Simulation summary

formula	space group	functional	result
AlRhZr	P6̄2m, No. 189	r2SCAN	electrons per atom (filled shells, Zr 4d) 2.9; band centre from the Fermi level (filled shells, Zr 4d) -2.45 eV; electrons per atom (filled shells, Rh 4d) 8.4; band centre from the Fermi level (filled shells, Rh 4d) -3.06 eV; electrons per atom (filled shells, Al 3p) 2.2; band centre from the Fermi level (filled shells, Al 3p) -2.92 eV
CrPSeS₃	C2/m, No. 12	r²SCAN+rVV10	electrons per atom (filled shells, Cr 3d) 4.7; band centre from the valence band top (filled shells, Cr 3d) -1.97 eV; electrons per atom (filled shells, P 3p) 2.8; electrons per atom (filled shells, Se 4p) 4.4; band centre from the valence band top (filled shells, Se 4p) -2.64 eV; electrons per atom (filled shells, S 3p) 4.5
AuSb₂As	R3̄m, No. 166	r2SCAN	electrons per atom (filled shells, Au 5d) 9.6; band centre from the Fermi level (filled shells, Au 5d) -5.03 eV; electrons per atom (filled shells, Sb 5s) 1.8; band centre from the Fermi level (filled shells, Sb 5s) -9.20 eV; electrons per atom (filled shells, Sb 5p) 3.2; band centre from the Fermi level (filled shells, Sb 5p) -3.52 eV
Rb2AgHCl6	P21/c	r²SCAN+rVV10	electrons per atom (filled shells, Rb 4p) 6.0; band centre from the valence band top (filled shells, Rb 4p) -8.53 eV; electrons per atom (filled shells, Ag 4d) 9.3; band centre from the valence band top (filled shells, Ag 4d) -3.91 eV; electrons per atom (filled shells, H 1s) 0.5; band centre from the valence band top (filled shells, H 1s) -4.58 eV